DFT results

With HSE06 on r²SCAN geometries, we obtain for an H atom (neighbours Zn at 1.57 Å (which has 3 O); nearest O at 2.65 and 2.70 Å) with the most spin in its sphere at interstitial H (charge 0; as H on metal; nearest metals Zn at 1.6 Å, Ga at 3.5 Å, Ga at 4.1 Å, Ga at 4.2 Å and In at 4.4 Å) in InGaZnO<sub>4</sub> (amorphous, low density, 4.75 g/cm³) (remark: a learned potential made the glass; this form is never the stable one in HSE06) a net s spin on the atom (in its PAW sphere) of 0.211 electrons.
Calculations on the H-C pair (H<sub>i</sub>–C<sub>Si</sub>) in quartz (SiO<sub>2</sub>) (space group P3<sub>2</sub>21, no. 154) (in its lowest form at each charge) with r²SCAN (remark: not checked against measurements) yield a relaxation volume (charge +1, Fermi level at the valence band top) of -13.7 Å³, a relaxation volume (charge +1, Fermi level at the conduction band bottom) of 1.2 Å³, a slope of the formation energy with tensile biaxial strain in the (001) plane (charge +1, Fermi level at the valence band top) of 66 meV/%, a slope of the formation energy with tensile strain under uniaxial stress along [100] (charge +1, Fermi level at the valence band top, minimum over orientations) of -2 meV/% and a slope of the formation energy with tensile strain under uniaxial stress along [100] (charge +1, Fermi level at the valence band top, maximum over orientations) of 74 meV/%.